ZrGeSb in P4/nmm, on the lattice of TiGeSb by r²SCAN => c-axis resistivity–mean free path product 62.22 10⁻¹⁶ Ω m²
rock-salt lanthanum monoantimonide in Fm3̄m, -3% biaxial strain in the (001) plane by GGA-PBEsol => mean Fermi velocity ⟨vF⟩ 4.884 10⁵ m/s, direction-averaged Drude plasma frequency 1.817 eV, Drude plasma frequency for light polarized in the basal plane 1.845 eV, Drude plasma frequency for light polarized along c 1.760 eV, product of resistivity and electron mean free path, averaged over directions 79.36 10⁻¹⁶ Ω m², resistivity–mean free path product in the basal plane 77.66 10⁻¹⁶ Ω m²